Calculated properties

Task: estimate the r2SCAN ΔSCF on r2SCAN+rVV10 geometries result for a surface O atom (bonded to Si, and to Al of the adsorbate; level with the adsorbate-free surface's top heavy atom) beside reacted Al(NMe2)3 (turned into C6H20AlN3 (with H2 from the slab, on O)) on α-quartz SiO2(0001) with 9.7 geminal silanols per nm² (coverage 0.70 per nm²) (remark: its lab check passed, but had no case like this; other products may be lower).
Answer: EB(O 1s) (adsorbate-free surface E_vac = 0, calibrated to one experimental line) 537.18 eV, ΔBE(O 1s) vs. the substrate peak -0.83 eV, initial-state component of the O 1s binding energy shift with respect to the substrate line -0.68 eV and O 1s XPS shift due to final-state effects, measured from the substrate's own peak -0.15 eV

Task: estimate the r2SCAN ΔSCF on r2SCAN+rVV10 geometries result for a surface O atom (bonded to 2 H and Hf; donating an H bond to O; 0.2 Å above the adsorbate-free surface's top heavy atom) beside intact adsorbed Cr(CO)6 on (-111)-oriented monoclinic HfO2 after surface hydroxylation (2.3 × 10¹⁴ terminal and 2.3 × 10¹⁴ bridging OH groups/cm²) (coverage 0.76 × 10¹⁴ cm⁻²) (remark: its lab check passed, but had no case like this; a bond of the surface opens).
Answer: EB(O 1s) (adsorbate-free surface E_vac = 0, calibrated to one experimental line) 539.53 eV, ΔBE(O 1s) vs. the substrate peak 4.32 eV, initial-state component of the O 1s binding energy shift with respect to the substrate line 2.29 eV and O 1s XPS shift due to final-state effects, measured from the substrate's own peak 2.03 eV